Calculations on orthorhombic Tm2Co2Sn [Pbam] with PBE yield a ΔH_f of -0.39 eV per atom.
Calculations on tetragonal VTaO4 [P-4m2] with PBE yield a ΔH_f of -2.43 eV per atom.
Calculations on rhombohedral ordered HgS0.5Se0.5 [R-3m] with LDA (remark: doubtful: it includes the strain energy of another functional's geometry) yield a ΔH_f of -0.11 eV per atom.
With SevenNet-0 (machine-learned potential), we obtain for Ru2CoNiSi8 [R-3m] a ΔH_f of -0.41 eV per atom.
With LDA, we obtain for tetragonal Li2Be2SiS [P4mm] a ΔH_f of -0.45 eV per atom.
Calculations on tetragonal BiGeSbTe4 [I-4m2] with PBE (remark: doubtful: it includes the strain energy of another functional's geometry) yield a ΔH_f of -0.01 eV per atom.
With PET-OMAD-S (machine-learned potential), we obtain for trigonal SnCSi [P3m1] a ΔH_f of 0.96 eV per atom.
With LAK, we obtain for rutile-type ZrO2 (remark: doubtful: it includes the strain energy of another functional's geometry) a ΔH_f of -3.77 eV per atom. In the lab, ZrO2 (phase not stated) shows a formation enthalpy of -1097 kJ/mol, or -3.79 eV/atom (298 K).
Calculations on tetragonal NbAs2 [I4/mmm] with MACE-MPA-0 (machine-learned potential) yield a ΔH_f of -0.37 eV per atom.
With PBE, we obtain for hexagonal GeC [P63/mmc] (remark: doubtful: it includes the strain energy of another functional's geometry) a ΔH_f of 0.81 eV per atom.
With PBE, we obtain for Lu4Bi3P [Pm-3m] a ΔH_f of -0.84 eV per atom.
With MACE-MPA-0 (machine-learned potential), we obtain for orthorhombic HfZrCrN3 [Imm2] a ΔH_f of -1.31 eV per atom.
Calculations on tetragonal InCuO [P4222] with MACE-MPA-0 (machine-learned potential) yield a ΔH_f of -0.52 eV per atom.
With PBE+U, we obtain for Sr4CrTaO8 [Cmmm] a ΔH_f of -3.20 eV per atom.
Calculations on BaSnTi2O7 [Imma] with LAK (remark: doubtful: it includes the strain energy of another functional's geometry) yield a ΔH_f of -2.85 eV per atom.
With PBEsol, we obtain for Mg6AuSb [Amm2] a ΔH_f of -0.20 eV per atom.
Calculations on orthorhombic Zn3Te2S [Cmc21] with MACE-MPA-0+D3(BJ) (machine-learned potential) yield a ΔH_f of -0.53 eV per atom.
Calculations on RbLi2CuS2 [P-6m2] with PBEsol yield a ΔH_f of -0.33 eV per atom.
Calculations on Sr2CaMn4O8 [Cmmm] with PBE+U yield a ΔH_f of -2.44 eV per atom.
With PET-OMat-S (machine-learned potential), we obtain for trigonal Hf8Al4CN3 [P-3m1] a ΔH_f of -1.01 eV per atom.
With revPBE, we obtain for rhombohedral Ti3TaCo8 [R3m] (remark: doubtful: it includes the strain energy of another functional's geometry) a ΔH_f of -0.22 eV per atom.
With PBEsol, we obtain for tetragonal Co3Cu [P4/mmm] a ΔH_f of 0.10 eV per atom.
With SCAN, we obtain for rhombohedral ordered Sn0.5Si0.5O2 [R-3m] (remark: doubtful: it includes the strain energy of another functional's geometry) a ΔH_f of -2.03 eV per atom.
With PBE, we obtain for Mg3S2Se [P3m1] (remark: doubtful: it includes the strain energy of another functional's geometry) a ΔH_f of -1.36 eV per atom.